Calculated properties

YNiP (space group P63/mmc)
functional: r2SCAN meta-GGA
net magnetization: 0.00 μ_B/atom